Computed values

compound	space group	case	method	remark	result
Cu4La	No. 139	-	r2SCAN	-	ρ × λ parallel to the c axis 16.20 10⁻¹⁶ Ω m²
AlPt2Y	No. 166	-	r2SCAN	doubtful	ρ × λ parallel to the c axis 15.41 10⁻¹⁶ Ω m²
AuSbSn	No. 129	-	PBEsol	-	ρ × λ parallel to the c axis 13.48 10⁻¹⁶ Ω m²
Ga2Pt3Ba	No. 191	-	PBEsol	-	ρ × λ parallel to the c axis 7.638 10⁻¹⁶ Ω m²; VRH Poisson's ratio 0.301; polycrystalline longitudinal sound velocity 4.148 km s⁻¹; speed of sound (shear waves, polycrystal) 2.214 km s⁻¹; Debye temperature from elastic constants 277.6 K
Al2InTi3	No. 123	-	r2SCAN	-	ρ × λ parallel to the c axis 40.67 10⁻¹⁶ Ω m²
TiHf2C3	No. 139	lattice parameters set to Hf2ZrC3 values	PBEsol	-	ρ × λ parallel to the c axis 28.01 10⁻¹⁶ Ω m²
Cu2SrBaSi2	No. 164	lattice parameters set to BaCaCu2Si2 values	r2SCAN	-	ρ × λ parallel to the c axis 53.05 10⁻¹⁶ Ω m²
RuIrNiAl3	P3m1	on the lattice of RuCoNiAl3	PBEsol	-	ρ × λ parallel to the c axis 14.41 10⁻¹⁶ Ω m²